Nd3Ga5O12 (Ia-3d): theory against experiment

C11: calculated: r²SCAN 281 GPa | experiment: 277.8 GPa (garnet)
Density: calculated: r²SCAN 6.56 g/cm³ | experiment: 6.614 g/cm³ (garnet, cubic, 293 K, X-ray)
C12: calculated: r²SCAN 114 GPa | experiment: 111.5 GPa (garnet); 111.55 GPa (garnet, single crystal, 293 K)